DFT results

dissociative electron ionisation of an isolated Ir(O)H₂ molecule giving neutral Ir(O)H, H⁺ and 2 outgoing electrons by B2GP-PLYP-D3(BJ)//ωB97X-D3(BJ) (remark: not checked against measurements) => 0 K thermochemical threshold energy 16.42 eV
amorphous SiO₂ with a methylated surface, used as a model of SiOCH, having 2.8 Si-CH₃ and 1.4 OH per square nanometer, tetrakis(dimethylamido)hafnium adsorbed on a full inhibitor layer of acetic acid (bound by AcOH + OH* → C2H3O2* + H2O; 0.7 per nm²), 1.45 nm² cell by r2SCAN+rVV10 (remark: one patch of a glass that a learned potential made; the slab may have a lower form) => minimum H(molecule)–C(surface) distance 2.61 Å, z(Hf, precursor) − z(top heavy atom, undisturbed layer) 0.8 Å, sum of the Bader net atomic charges over the adsorbed molecule 0.02 e
monoclinic HfO2 in P21/c, C on O's site next to Si on Hf's site, charge +1, spin 1/2, on the O site with 4 Hf at a mean 2.20 Å, about C1 symmetry, nucleus: O with 3 Hf at 2.06 to 2.16 Å, 2.85 Å from the atom with the most spin by r2SCAN on HSE06 geometries (remark: this charge is never the stable one) => CQ(¹⁷O) 0.98 MHz, ∫(ρ↑ − ρ↓) dV over the atom's Voronoi cell 0.011 electrons
the gas-phase reaction SiCl2(NH2)2 → SiCl2(NH2) + NH2 by ωB97M(2)//PBE0-D3(BJ) (remark: not checked against measurements) => bond dissociation enthalpy, ΔH_298 473.7 kJ mol⁻¹